Within r²SCAN, In5Zn2Ag4Tl4Li5S20 (I-4) is found to have an electronic permittivity by r2SCAN of 6.88.